| Formula | Case | Functional | Remark | Result |
|---|---|---|---|---|
| a 6-layer stack of MoSe2 in AbA BcB AbA BcB AbA BcB stacking | sites lettered from the bottom, anions in capitals | r2SCAN+rVV10 | - | interlayer distance between the facing atomic planes of layers 1 and 2 from the bottom 3.249 Å; interlayer distance between the facing atomic planes of layers 2 and 3 from the bottom 3.243 Å; interlayer distance between the facing atomic planes of layers 3 and 4 from the bottom 3.241 Å; interlayer distance between the facing atomic planes of layers 4 and 5 from the bottom 3.243 Å; interlayer distance between the facing atomic planes of layers 5 and 6 from the bottom 3.250 Å |
| 5-layer stack of WSe2 in AbA CaC AcA BaB AbA stacking | site letters run upward through the stack, cations lowercase and anions uppercase | optB86b-vdW | not checked against measurements | interlayer distance between the facing atomic planes of layers 1 and 2 from the bottom 3.199 Å; interlayer distance between the facing atomic planes of layers 2 and 3 from the bottom 3.188 Å; interlayer distance between the facing atomic planes of layers 3 and 4 from the bottom 3.199 Å; interlayer distance between the facing atomic planes of layers 4 and 5 from the bottom 3.188 Å |
| van der Waals stack of 5 WS2 sheets in the order AbA, BcB, AbA, CaC, AbA | site letters run upward through the stack, cations lowercase and anions uppercase | r2SCAN+rVV10 | - | interlayer distance between the facing atomic planes of layers 1 and 2 from the bottom 3.130 Å; interlayer distance between the facing atomic planes of layers 2 and 3 from the bottom 3.120 Å; interlayer distance between the facing atomic planes of layers 3 and 4 from the bottom 3.121 Å; interlayer distance between the facing atomic planes of layers 4 and 5 from the bottom 3.131 Å |
| stack of α-In2Se3 (fourfold side down), α-In2Se3 (fourfold side down) and α-In2Se3 (fourfold side up) (bottom to top) in AbBcA BcCaB CbAaC stacking | site letters run upward through the stack, cations lowercase and anions uppercase | DFT-LDA | not checked against measurements; rough, as the gap is nearly or fully closed | interlayer distance between the facing atomic planes of layers 1 and 2 from the bottom 2.752 Å; interlayer distance between the facing atomic planes of layers 2 and 3 from the bottom 2.769 Å |
| a 6-layer stack of MoS2 in AbA BcB CaC AbA BcB CaC stacking | sites lettered from the bottom, anions in capitals | r2SCAN+rVV10 | - | interlayer distance between the facing atomic planes of layers 1 and 2 from the bottom 3.104 Å; interlayer distance between the facing atomic planes of layers 2 and 3 from the bottom 3.094 Å; interlayer distance between the facing atomic planes of layers 3 and 4 from the bottom 3.092 Å; interlayer distance between the facing atomic planes of layers 4 and 5 from the bottom 3.095 Å; interlayer distance between the facing atomic planes of layers 5 and 6 from the bottom 3.104 Å |
| stack of MoS2, WS2 and WS2 (bottom to top) in AbA BcB CaC stacking | stacking notation starts at the bottom, capitals mark anions, common in-plane lattice imposed on the layers | r2SCAN+rVV10 | not checked against measurements | interlayer distance between the facing atomic planes of layers 1 and 2 from the bottom 3.119 Å; interlayer distance between the facing atomic planes of layers 2 and 3 from the bottom 3.131 Å |
| 5-layer stack of BN in Ab Ca Bc Ca Ac stacking | site letters run upward through the stack, cations lowercase and anions uppercase | optB86b-vdW | not checked against measurements | interlayer distance between the facing atomic planes of layers 1 and 2 from the bottom 3.258 Å; interlayer distance between the facing atomic planes of layers 2 and 3 from the bottom 3.247 Å; interlayer distance between the facing atomic planes of layers 3 and 4 from the bottom 3.248 Å; interlayer distance between the facing atomic planes of layers 4 and 5 from the bottom 3.275 Å |
| 6-layer stack of InSe in AbbA BccB CaaC AbbA BccB CaaC stacking | site letters run upward through the stack, cations lowercase and anions uppercase | rev-vdW-DF2 | not checked against measurements | interlayer distance between the facing atomic planes of layers 1 and 2 from the bottom 3.013 Å; interlayer distance between the facing atomic planes of layers 2 and 3 from the bottom 3.005 Å; interlayer distance between the facing atomic planes of layers 3 and 4 from the bottom 3.002 Å; interlayer distance between the facing atomic planes of layers 4 and 5 from the bottom 3.004 Å; interlayer distance between the facing atomic planes of layers 5 and 6 from the bottom 3.014 Å |